First-principles data

## intermetallic Ni3OsIr2Pt2 (space group P4/mmm)
r2SCAN meta-GGA results
energy of formation: -0.05 eV per atom